Calculated properties

## amorphous In-Zn mixed oxide with a molar In-to-Zn ratio of 2:1, In atom (bonded to 5 O at 2.10 to 2.18 Å), defect-free, melt-quenched sample 4
HSE06 on r2SCAN geometries results
remark: such values missed their lab check, which had only other elements; a learned potential made the glass
¹¹⁵In quadrupole coupling C_Q (eQV_zz/h): -146 MHz

## W/o-Hf0.5Zr0.5O2/W stack in short circuit ((001)-oriented Pca2_1 film, (110)-oriented metal), 8 cation planes thick, ordered alloy, bcc W strained to fit the film, abrupt single-domain model, polarization counted from cubic fluorite, with Hf in place of all the outermost cations at its top interface
RPBE on r2SCAN+rVV10 geometries results
remark: not checked against measurements
difference in average electron barrier height of the two interfaces (polarization up minus down): -0.02 eV
Eup − E_down per unit area: 0.03 J m-2

## (101) face of alpha-cristobalite SiO2 with 2.4 O-bound trimethylsilyl groups and 2.4 OH groups per square nanometre, surface Si atom (bonded to O and 2 C, and to O of the adsorbate; 1.2 Å below the adsorbate-free surface's top heavy atom) beside reacted COS (turned into C2H3OS (with CH3 from the slab, on Si)), adsorbed at an areal density of 0.61/nm²
r2SCAN ΔSCF on r2SCAN+rVV10 geometries results
remark: its lab check passed, but had no case like this; one of several forms of this termination; other products may be lower
Si 2p3/2 BE (vs. E_vac of the adsorbate-free surface, one-point calibration to experiment): 106.78 eV
XPS chemical shift of Si 2p3/2 from the substrate component: -1.07 eV
initial-state contribution to the substrate-referenced silicon 2p3/2 binding-energy shift: -0.82 eV
ΔBE_final(Si 2p3/2) vs. substrate peak: -0.25 eV

## a-InGaZnO4 model prepared by cooling at 3 K/ps, Zn atom (bonded to 4 O; to 5 O without the defect; 2.37 Å from the defect) at an O vacancy holding one H (charge -1; as H on metal; the missing O was bonded to 2 In and 2 Zn; nearest metals In at 1.7 Å, Zn at 1.9 Å, In at 2.1 Å, Zn at 2.4 Å and Ga at 3.4 Å)
r²SCAN results
remark: such values missed their lab check; a learned potential made the glass; it may ionize in a larger cell; metals trap two of the electrons, and in HSE06 such forms are almost never as stable as charge +1
C_Q (e²qQ/h) of ⁶⁷Zn: 24.2 MHz
asymmetry parameter of the nuclear quadrupole interaction: 0.61

## originally bare (1-102) face of alpha-Al2O3 after uptake of 8.2 HBr molecules per square nanometer, reaction HBr(g) → HBr(surface, split or whole), 1.22 nm² supercell
r2SCAN+rVV10 results
remark: not checked against measurements; a rebuilt layer, which a real surface needn't reach
integral reaction energy at this coverage, averaged from zero coverage: -1.44 eV
average reaction energy from 6.6 per nm² to this coverage: -0.28 eV

## amorphous In-Ga-Zn oxide (In:Ga:Zn = 1:2:1), H atom (neighbours Ga at 1.62 Å (which has 3 O), Zn at 1.90 Å (4 O); nearest O at 2.62 and 2.65 Å) at an O vacancy holding two H (charge +2; as one H on metal and a hydroxyl; the missing O was bonded to 2 Ga and 1 Zn; nearest metals Ga at 1.7 Å, Zn at 2.1 Å, Ga at 2.9 Å, Ga at 3.1 Å and Zn at 3.3 Å)
HSE06 on r2SCAN geometries results
remark: such values missed their lab check, which had only other elements; a learned potential made the glass; includes a lasting rearrangement of the glass
C_Q(²H): 0.078 MHz
asymmetry parameter of the nuclear quadrupole interaction: 0.11

## initially bare Si0.5Ge0.5(100)-p(2×2) with buckled dimers after adsorption of 8.2 Cl per nm², reaction HCl(g) → Cl(surface) + 1/2 H2(g), 1.23 nm² supercell
r2SCAN+rVV10 results
remark: this method missed its lab check on metals; a rebuilt layer, which a real surface needn't reach; one random arrangement of the alloy
integral reaction energy at this coverage, averaged from zero coverage: -1.37 eV

## rutile-structured SnO2(110) after surface fluorination to 9.3 F/nm², reaction Sn(OiPr)2* + F* + iPrOH(g) → Sn(OiPr)3* + HF(g) at a top Sn atom (originally bonded to 5 O and 1 F), 1.29 nm² supercell
r2SCAN+rVV10 results
remark: not checked against measurements; a state may be metastable; sensitive to the slab's thickness
ligand uptake energy (negative = exothermic): 0.59 eV

## vapor-phase oxidative addition (OA) step PtCl2(CO) + HF → PtHCl2F(CO)
transition-state theory with Eckart tunneling on ωB97M-V//ωB97X-D3(BJ) results
remark: this method missed its lab check on rates; may be far slower at low pressure
log10 of the fraction of collisions leading to reaction at 100 °C (high-pressure limit): -19.8
log10 of the fraction of collisions leading to reaction at 200 °C (high-pressure limit): -16.5
log10 of the fraction of collisions leading to reaction at 300 °C (high-pressure limit): -14.2
log10 of the fraction of collisions leading to reaction at 400 °C (high-pressure limit): -12.6

## clean Rh(111), surface Rh atom (bonded to H and 9 Rh; level with the adsorbate-free surface's top heavy atom; one of 6 alike) beside reacted SiH3(NEt2) (split into C4H10NSi (on Rh) and 3 × H (on Rh)), adsorbed at an areal density of 1.01/nm²
PBEsol ΔSCF on r2SCAN+rVV10 geometries results
remark: its lab check passed, but had no case like this; other products may be lower
binding energy of the Rh 3d5/2 photoemission line (zero at the Fermi level, calibrated using one measured line): 306.82 eV
XPS chemical shift of Rh 3d5/2 from the substrate component: -0.40 eV

## tetragonal Pt2Si (diplatinum silicide) (I4/mmm, No. 139), free-standing 0.81 nm thick (112) film, 4 atomic layers thick, [1-10] transport direction, T = 300 K
PBEsol + non-self-consistent spin-orbit coupling on rescaled r2SCAN geometries results
remark: not checked against measurements
width-normalised Sharvin conductance GSh/W: 5.06 G₀/nm
G_ballistic/A: 0.483 ×10¹⁵ S/m²
ballistic conductance per area normalized to the bulk value: 0.937
electrical conductivity normalized to the bulk value for the same constant relaxation time: 0.596

## zinc-blende InSb (F-43m), Ca on In's site, with the pure elements as reservoirs
HSE06 results
remark: an unsure finite-size correction; not checked against measurements
defect formation enthalpy with the Fermi energy at midgap: 0.18 eV
equilibrium charge state for a mid-gap Fermi level: 0.00 e
E_f(q = 0, EF = E_VBM): 0.18 eV
E_f(q = -1, EF = E_VBM): 0.43 eV

## romarchite (tin(II) oxide), K–Y defect pair (K_Sn–Y_Sn), charge 0, atom: O with 2 Sn at 2.14 to 2.15 Å, 1 Y at 2.15 Å and 1 K at 2.65 Å, 2.1 Å from the defect
HSE06 ΔSCF on r2SCAN geometries results
remark: such values missed their lab check
ΔBE(O 1s) vs. defect-free bulk: -0.37 eV

## clean (0001) surface of the β polymorph of Si3N4, band of the N-C stretch of CH3 bonded to N (mixed with the N-C stretch of CH2 bonded to C and N; the higher in wavenumber of 2 such; one mode per cell) at the reacting site after the step Hf(NEtMe)4 → Hf(NEtMe)3* + NEtMe*, 1.5 nm² surface cell
rev-vdW-DF2 results
remark: not checked against measurements; the product may have lower forms
infrared band strength per cell for out-of-plane polarisation: 17 km/mol

## baddeleyite-type hafnium(IV) oxide, Sr–Cu defect pair (Sr_Hf–Cu_i), charge 0, spin 1/2, about C1 symmetry, nucleus: O with 1 Cu at 1.93 Å and 3 Hf at 2.12 to 2.21 Å, 1.93 Å from the atom with the most spin
r2SCAN on HSE06 geometries results
remark: in a test radical the isotropic part was over 25% off the all-electron value
¹⁷O isotropic hyperfine coupling constant: -44.3 MHz
¹⁷O anisotropic HFCC A_aniso (A∥ = A_iso + 2A_aniso): -18.4 MHz

## the reaction HCOOH* → HCO* + OH* on Mo(110) precovered with 7.1 CO per nm², 1.12 nm² cell
RPBE//rev-vdW-DF2 results
intrinsic activation energy of the surface step, from the adsorbed reactant: 0.22 eV
transition-state energy relative to that on the clean surface, both referenced to the gas phase: 0.47 eV

## wurtzite aluminium nitride, Al-site Y, total magnetic moment 1 μB for q = +1 and 0 μB for q = 0
HSE06 results
remark: such barriers missed their lab check, and real ones can be far lower
classical thermal barrier for hole capture from the 1D configuration-coordinate model, starting charge state 0: 0.13 eV

## reaction Ru(C6H6)(chd)* → Ru(cyclo[CCHCHCHCHCH])(chd)* + H* on Al-terminated RuAl(100) precovered with 22.3 Ru per nm², 1.61 nm² cell, chd: 1,3-cyclohexadiene
r2SCAN+rVV10//rev-vdW-DF2 results
remark: the same calculation in rev-vdW-DF2 missed its lab check on clean surfaces' barriers; the barrier may be far too high, as the path may not begin at the reactant's lowest pose; the program warned about an electronic state; the search may have missed a lower arrangement of the layer; a lower path, on which other bonds change too, may exist; the barrier may be too low, as DFT didn't follow the whole path
transition-state energy referenced to the vapour-phase reactant: -5.49 eV

## wurtzite gallium mononitride (P63mc, No. 186), Mn–S defect pair (Mn_Ga–S_N), charge +1, spin 2, about Cs symmetry, nucleus: Ga with 4 N at 1.94 to 1.98 Å, 3.13 Å from the atom with the most spin, mean of 2 alike
r2SCAN on HSE06 geometries results
atomic spin population (Voronoi partitioning): 0.005 electrons

## thermal ALD of CoSi2 on Co/Si-terminated CoSi2(110) from Co(iPr-amd)2, then Si2Cl6, then H2, doses: 10 Pa for 2 s then 100 Pa for 10 s then 100 Pa for 10 s, with 5 s purges, iPr-amd: N,N'-diisopropylacetamidinate
a mean-field microkinetic model on r2SCAN+rVV10//rev-vdW-DF2 (worse than guessing on published processes) results
remark: this model missed its lab check; the precursor already loosens a ligand as it lands; the model has no sink for the precursor's carbon, so any that stays limits growth; the precursor may be bound too weakly, as this method favours another spin; no growth of CoSi2, with solid Si3N4 favoured; that may be false, as this functional puts deposition too far uphill
net GPC (Co, 400 °C): 0.12 atoms/nm²
net GPC (Si, 400 °C): 0.23 atoms/nm²

## Pt/Cu(110) (single adatom, 3% biaxial tensile strain)
transition-state theory on r2SCAN+rVV10 results
remark: not checked against measurements; the adatom is metastable, as it's lower once it enters or rearranges the surface; the prefactor is assumed, and may be tenfold off
single-path rate of place exchange between adatom and surface atom at 25 °C: 610000 s⁻¹
single-path rate of place exchange between adatom and surface atom at 100 °C: 1.2e+07 s⁻¹
single-path rate of place exchange between adatom and surface atom at 250 °C: 3.6e+08 s⁻¹
single-path rate of place exchange between adatom and surface atom at 400 °C: 2.4e+09 s⁻¹

## Zr in place of one Mo atom 0.1 Å below the Mo/Si-terminated tetragonal MoSi2(110) surface
BEEF-vdW on rescaled rev-vdW-DF2 geometries results
remark: the same calculation in rev-vdW-DF2 missed its lab check on pure metals
substitution energy E_sub (Zr on the Mo site, elemental solid reference states): -0.54 eV
energy change on moving the impurity to this site from an equivalent site 4.6 Å below the surface: -1.61 eV

## initially bare 4H-SiC(11-20), after adsorbing 11.2 HCl per nm², removal of one surface atom as SiCl4(g), 1.07 nm² cell
rev-vdW-DF2//r2SCAN+rVV10 results
remark: not checked against measurements; a rebuilt layer, which a real surface needn't reach; an upper bound
minimum removal energy over the sites sampled, any ligands coming from the surface: 2.18 eV

## OH-terminated m-ZrO2(-111) (4.5 bridging OH nm⁻²), Si atom (bonded to 3 H and N, and to 2 O of the surface) of intact adsorbed trisilylamine, adsorbed at an areal density of 0.75/nm²
r2SCAN on r2SCAN+rVV10 geometries results
ground-state Bader charge of Si: 2.92 e
Bader charge on Si in the core-hole state, including the charge of the hole: 2.36 e
increase in the adsorbate's Bader electron population with the core hole (an overestimate of the charge transfer): 0.41

## clean Co(0001), F atom (bonded to 3 Co of the surface) of adsorbed atomic F, adsorbed at an areal density of 1.19/nm²
r2SCAN on r2SCAN+rVV10 geometries results
ground-state Bader charge of F: -0.70 e
Bader charge on F in the core-hole state, including the charge of the hole: -0.06 e
increase in the adsorbate's Bader electron population with the core hole (an overestimate of the charge transfer): 0.36

## Si out-diffusion at the N-terminated ε-TaN(10-11) surface, Si coverage 1.2 nm⁻², outward, lowest-energy site at 2.15–4.3 Å depth → lowest-energy surface site
r2SCAN+rVV10 on rescaled rev-vdW-DF2 geometries results
remark: not checked against measurements; a host atom moved far off its site; metastable, as a structure with a displaced host atom lies over 1 eV lower; the saddle leads to a state with a displaced host atom; not the effective barrier, as the route passes a lower minimum that would trap the atom
ETS − EIS without zero-point energy: 0.62 eV

## La2O3 in the amorphous state, reaction La-O + H2O → La-OH + H-O of one molecule with one La-O bond, at one 2.45 Å bond picked for a low transition state, with the attacked La bonded to 6 O, and the leaving O to 4 La at angles of 91°, 102° and 152° to the bond, in the product
r2SCAN+rVV10 results
remark: a learned potential made the glass; other bonds change too; the attacked bond doesn't fully break
internuclear distance r between the attacked lanthanum and the leaving oxygen: 2.64 Å
distance between the attacked La and the O of the molecule: 2.65 Å
separation between the incoming molecule's O and the transferred H: 1.62 Å
distance d(O–H) between the leaving and transferred atoms: 1.01 Å

## Si_3≡Si• + NH2 near the HfO2/Si(001) interface, in the silicon layer, 0.7 Å away from interface 2 with HfO2, bottom (001) face
r²SCAN results
remark: one site in one model; the site was built around H, so may be tight; a lower structure may be missing; the passivant also bonds to other atoms; its depth differs with its charge; not checked against measurements
BE relative to a free NH2 radical (positive = bound), charge state 0 initial and final: 4.76 eV
binding energy of NH2 (positive for bound) referenced to the free NH2 radical, EF at the valence-band maximum of Si: 4.62 eV
binding energy relative to an isolated NH2 radical (positive if bound), EF at the middle of the Si gap: 4.24 eV
NH2 binding energy vs. the free radical, positive when bound, EF at the Si CBM: 3.86 eV

## OsSi (Pm-3m), free-standing 0.73 nm thick (100) film, 5 atomic layers, both faces Si-terminated
PBEsol on rescaled r2SCAN geometries results
remark: a lower magnetic state may have been missed; functionals differ widely on its moments
largest local magnetic moment on any atom: 0.00 Bohr magnetons

## bulk crystalline LaCl3 (P63/m), etch reaction LaCl3(s) + 3 Htfac(g) → La(tfac)3(g) + 3 HCl(g) (tfac = trifluoroacetylacetonate)
rev-vdW-DF2//r2SCAN+rVV10 results
remark: only r2SCAN+rVV10 has a lab check's verdict
energy change of the overall reaction per etched atom: 2.20 eV

## HfZrO4 (hafnium zirconate) (Pc, No. 7), Y–Y defect pair (Y_Hf–Y_Zr), polar orthorhombic phase, Hf and Zr in alternate (001) planes, charge -1, spin 1/2, about C1 symmetry, nucleus: Y with 8 O at 2.15 to 2.98 Å, part of the defect, 2.38 Å from the atom with the most spin
DD-PBE0 on HSE06 geometries results
remark: this charge is never the stable one
atomic spin population (Voronoi partitioning): -0.002 electrons

## H diffusion in bulk Al
r²SCAN results
remark: this method missed its lab check
energy barrier for interstitial H migration: 0.21 eV